gas-phase dissociation TiMeCl3⁻ → TiCl3⁻ + CH3 / ωB97M-V//ωB97X-D3(BJ) (remark: not checked against measurements; unsure, as CCSD(T) disagrees) / energy change on dissociation at 0 K: 2.39 eV
gas-phase dissociation SeH(tBu)⁻ (in loosely held pieces) → Se(tBu)⁻ + H / ωB97M-V//ωB97X-D3(BJ) (remark: not checked against measurements; the ion is at best metastable) / energy change on dissociation at 0 K: 1.19 eV
the gas-phase dissociation MoFCl5⁻ → MoFCl4 + Cl⁻ / ωB97M-V//ωB97X-D3(BJ) (remark: not checked against measurements; far from the other functionals) / energy change on dissociation at 0 K: 2.56 eV
the gas-phase dissociation ZnEt(NCO)⁺ → Zn(NCO) + C2H5⁺ / ωB97M-V//ωB97X-D3(BJ) (remark: not checked against measurements) / energy change on dissociation at 0 K: 1.43 eV
unimolecular decomposition Ni(OH)2⁻ → OH + Ni(OH)⁻ in vacuum / ωB97M-V//ωB97X-D3(BJ) (remark: not checked against measurements; a ground state's spin is unsure) / energy change on dissociation at 0 K: 4.66 eV
the gas-phase dissociation LaFCl2⁺ → LaFCl⁺ + Cl / ωB97M-V//ωB97X-D3(BJ) (remark: not checked against measurements) / energy change on dissociation at 0 K: 1.14 eV
the gas-phase dissociation SrBr2⁺ → SrBr⁺ + Br / ωB97M-V//ωB97X-D3(BJ) (remark: not checked against measurements) / energy change on dissociation at 0 K: 1.09 eV
dissociation of rearranged CoO2⁺ into CoO and O⁺ in the gas phase / ωB97M-V//ωB97X-D3(BJ) (remark: not checked against measurements; unsure, as CCSD(T) disagrees; spin-contaminated; lacks the spin-orbit correction) / energy change on dissociation at 0 K: 8.20 eV
the gas-phase dissociation As(NCO)3⁺ → As(NCO)2⁺ + NCO / ωB97M-V//ωB97X-D3(BJ) (remark: not checked against measurements) / energy change on dissociation at 0 K: 1.34 eV
the gas-phase dissociation RhCp(CO)(OH2)⁺ → Rh(CO)(OH2)⁺ + Cp / ωB97M-V//ωB97X-D3(BJ) (remark: not checked against measurements; a ground state's spin is unsure) / energy change on dissociation at 0 K: 3.49 eV
dissociation of rearranged MoH2F4⁺ into MoHF4 and H⁺ in the gas phase / ωB97M-V//ωB97X-D3(BJ) (remark: not checked against measurements) / energy change on dissociation at 0 K: 6.78 eV
the gas-phase dissociation Cu(dmap)⁻ → Cu + dmap⁻, dmap: 1-dimethylamino-2-propoxo / ωB97M-V//ωB97X-D3(BJ) (remark: not checked against measurements) / energy change on dissociation at 0 K: 1.70 eV
gas-phase dissociation Nb(NtBu)(NEt2)2⁻ → Nb(NEt2)2 + NtBu⁻ / ωB97M-V//ωB97X-D3(BJ) (remark: not checked against measurements) / energy change on dissociation at 0 K: 5.56 eV
gas-phase dissociation Rh(Me-amd)(C2H4)2⁺ → Rh(C2H4)2⁺ + Me-amd, Me-amd: N,N'-dimethylacetamidinato / ωB97M-V//ωB97X-D3(BJ) (remark: not checked against measurements; a ground state's spin is unsure) / energy change on dissociation at 0 K: 3.49 eV
gas-phase dissociation Ir(MeCp)(cod)⁻ → Ir(MeCp)⁻ + cod, cod: 1,5-cyclooctadiene / ωB97M-V//ωB97X-D3(BJ) (remark: not checked against measurements; the ion is at best metastable) / energy change on dissociation at 0 K: 3.36 eV
Ru(CO) + C2H4⁺ product channel in the gas-phase dissociation of Ru(C2H4)(CO)⁺ / ωB97M-V//ωB97X-D3(BJ) (remark: not checked against measurements; unsure, as CCSD(T) disagrees) / energy change on dissociation at 0 K: 4.74 eV
unimolecular decomposition ScCl2⁻ → Cl + ScCl⁻ in vacuum / ωB97M-V//ωB97X-D3(BJ) (remark: not checked against measurements) / energy change on dissociation at 0 K: 5.44 eV
gas-phase dissociation APTES⁺ → CH3CH2OSi(O)(OCH2CH3)CH2CH2CH2NH2 + C2H5⁺, parent molecule: (3-aminopropyl)triethoxysilane / ωB97M-V//ωB97X-D3(BJ) (remark: not checked against measurements) / energy change on dissociation at 0 K: 3.98 eV
gas-phase dissociation Co(SiH3)(CO)2⁺ (rearranged) → Co(CO)2⁺ + SiH3 / ωB97M-V//ωB97X-D3(BJ) (remark: not checked against measurements) / energy change on dissociation at 0 K: 1.62 eV
gas-phase dissociation Se(vinyl)⁺ (rearranged) → Se⁺ + C2H3 / ωB97M-V//ωB97X-D3(BJ) (remark: not checked against measurements; a ground state's spin is unsure) / energy change on dissociation at 0 K: 4.36 eV
unimolecular decomposition OsOCl⁻ → Cl + OsO⁻ in vacuum / ωB97M-V//ωB97X-D3(BJ) (remark: not checked against measurements; spin-contaminated) / energy change on dissociation at 0 K: 4.83 eV
gas-phase dissociation ZnEt(OtBu)⁺ → ZnEt⁺ + OtBu / ωB97M-V//ωB97X-D3(BJ) (remark: not checked against measurements) / energy change on dissociation at 0 K: 2.13 eV
gas-phase dissociation triaz⁻ → (CH3)2CHNNN⁻ + iPr, parent molecule: the neutral radical of the 1,3-diisopropyltriazenido ligand / ωB97M-V//ωB97X-D3(BJ) (remark: not checked against measurements) / energy change on dissociation at 0 K: 2.48 eV
gas-phase dissociation LaCl2(SMe)⁻ → LaCl(SMe) + Cl⁻ / ωB97M-V//ωB97X-D3(BJ) (remark: not checked against measurements) / energy change on dissociation at 0 K: 3.08 eV
the gas-phase dissociation InCl2(OMe)⁺ → InCl2 + OCH3⁺ (rearranged) / ωB97M-V//ωB97X-D3(BJ) (remark: not checked against measurements) / energy change on dissociation at 0 K: 0.51 eV
the gas-phase dissociation VO(OMe)3⁺ → VO(OMe)2 + OCH3⁺ (rearranged) / ωB97M-V//ωB97X-D3(BJ) (remark: not checked against measurements) / energy change on dissociation at 0 K: 1.07 eV
gas-phase dissociation InMe3(PH3)⁺ → InMe3⁺ + PH3 / ωB97M-V//ωB97X-D3(BJ) (remark: not checked against measurements) / energy change on dissociation at 0 K: 0.72 eV
the gas-phase dissociation TiMe4⁺ (rearranged) → TiMe3 + CH3⁺ / ωB97M-V//ωB97X-D3(BJ) (remark: not checked against measurements) / energy change on dissociation at 0 K: 5.30 eV
gas-phase dissociation SiHMe2⁻ → SiMe2 + H⁻ / ωB97M-V//ωB97X-D3(BJ) (remark: not checked against measurements) / energy change on dissociation at 0 K: 2.91 eV
OH⁻ loss from SnH2(OH)⁻ to form SnH2 in the gas phase / ωB97M-V//ωB97X-D3(BJ) (remark: not checked against measurements) / energy change on dissociation at 0 K: 3.08 eV
Cl loss from HfOCl2⁺ to give HfOCl⁺ in the gas phase / ωB97M-V//ωB97X-D3(BJ) (remark: not checked against measurements) / energy change on dissociation at 0 K: 2.39 eV
gas-phase dissociation BMe2(OEt)⁺ → BMe(OEt)⁺ + CH3 / ωB97M-V//ωB97X-D3(BJ) (remark: not checked against measurements) / energy change on dissociation at 0 K: 0.40 eV